Computed values

Formula; Space group; Functional; Formation enthalpy [eV atom⁻¹]
TlLuO₂Cl₂; No. 11; r2SCAN+rVV10; -2.1